Simulation summary

| formula | case | functional | remark | d_min(In–C) [Å] | d_max(In–C) [Å] | minimum In–O bond distance to the substrate [Å] | maximum In–O bond distance to the substrate [Å] | vertical offset Δz from the highest non-H atom of the pre-adsorption surface [Å] |
|---|---|---|---|---|---|---|---|---|
| amorphous Al2O3 with a surface OH density of 7.2 nm⁻² | In atom (in C2H6In; bonded to 2 C, and to 2 O of the surface) of reacted InMe3 (split into C2H6In (on O) and CH3 (on Al)), surface coverage 0.90 nm⁻² | r2SCAN+rVV10 | one small patch, and a learned potential made the glass; the surface is metastable, as it has a lower form; other products may be lower | 2.15 | 2.16 | 2.30 | 2.43 | 0.2 |